Computed values

Calculations on LiCa3Bi2H in Pnma, No. 62 with r²SCAN+rVV10 yield a mean Bader charge on lithium atoms of 0.84 e, a mean Bader charge on calcium atoms of 1.40 e, a mean Bader charge on bismuth atoms of -2.11 e and a mean Bader charge on hydrogen atoms of -0.83 e.
Calculations on Tl3Pu3HfTe8 in R-3m, No. 166 with r²SCAN+rVV10 yield a mean Bader charge on thallium atoms of 0.50 e, a mean Bader charge on plutonium atoms of 1.57 e, a mean Bader charge on hafnium atoms of 1.88 e and a mean Bader charge on tellurium atoms of -1.01 e.
With r²SCAN+U, we obtain for Ca2VO3 in Immm, No. 71 a mean Bader charge on calcium atoms of 1.50 e, a mean Bader charge on vanadium atoms of 1.47 e and a mean Bader charge on oxygen atoms of -1.49 e.
Calculations on Li4Sr2PbSn in Pmm2, No. 25 with r2SCAN yield a mean Bader charge on lithium atoms of 0.84 e, a mean Bader charge on strontium atoms of 1.31 e, a mean Bader charge on lead atoms of -2.97 e and a mean Bader charge on tin atoms of -3.03 e.
With r2SCAN, we obtain for Sc2PdGe2 in C2/m a mean Bader charge on scandium atoms of 1.54 e, a mean Bader charge on palladium atoms of -0.98 e and a mean Bader charge on germanium atoms of -1.05 e.
Calculations on BaAu5In in R-3m, No. 166 with r2SCAN yield a mean Bader charge on barium atoms of 1.37 e, a mean Bader charge on gold atoms of -0.40 e and a mean Bader charge on indium atoms of 0.61 e.
Calculations on LaRh5As2 in Immm, No. 71 with r2SCAN yield a mean Bader charge on lanthanum atoms of 1.62 e, a mean Bader charge on rhodium atoms of -0.31 e and a mean Bader charge on arsenic atoms of -0.04 e.
Calculations on Ba4FeTa10O30 in Imm2, No. 44 with r²SCAN+U yield a mean Bader charge on barium atoms of 1.65 e, a mean Bader charge on iron atoms of 1.50 e, a mean Bader charge on tantalum atoms of 3.06 e and a mean Bader charge on oxygen atoms of -1.29 e.